First-principles data

formula  symmetry  method  formation energy from the elements [eV atom⁻¹]
cubic WAu3  Fm-3m, no. 225  r2SCAN  0.59